{"formula": "NaHoWO4(SeO4)", "sg": "I-4", "xc": "r²SCAN shifted to the HSE06 gap", "refractive index at 589 nm (across c)": 1.95, "refractive index at 589 nm (along c)": 1.94}
{"formula": "Ba7Fe(BO3)6", "sg": "R-3", "xc": "HSE", "theoretical band gap [eV]": 0.00}
{"formula": "FeSn(PO₄)₂", "sg": "P2₁/m", "xc": "r²SCAN+U", "energy above hull [meV/atom]": 29, "density [g/cm³]": 4.17, "formation energy with spin-orbit coupling [eV/atom]": -2.212}
{"formula": "KCoScF₆", "sg": "P312", "xc": "HSE", "theoretical least direct gap [eV]": 5.22}